DFT results

AcBi2NiTcO9 (P21) / r2SCAN+U (remark: the magnetic order is undecided) / magnetic moment: 0.1 μB per atom